crystal; space group; theory; net moment [μB per atom]
tetragonal TiCdCu2Te4; No. 121; r2SCANh; 0.00
trigonal Ga2ZnON2; No. 156; r²SCAN; 0.00
monoclinic BiYBa2O6; No. 12; r²SCAN; 0.00
cubic ZnPdAs; No. 216; r²SCAN; 0.00
orthorhombic Zn3Sc7B12; No. 47; r²SCAN; 0.00
rhombohedral TiCrO3; No. 161; r²SCAN; 0.40
tetragonal LaCaSe2; No. 123; r²SCAN; 0.00
rhombohedral WAs2Te2; No. 160; r2SCAN+rVV10; 0.00
Li2HfAs2; P-3m1; r2SCAN+rVV10; 0.00
hexagonal IrOs3B4; No. 187; r²SCAN; 0.00
tetragonal SnGa4Sb2Se; No. 121; r2SCAN+rVV10; 0.00
rhombohedral IrSc3O6; No. 148; r2SCAN+rVV10; 0.00
rhombohedral WTa9; No. 166; r²SCAN; 0.00
As2S; Cmcm; r2SCAN+rVV10; 0.00
trigonal HfThGe2C12; No. 156; GGA-PBEsol; 0.00
Cd5P2I4; Cm; r2SCAN+rVV10; 0.00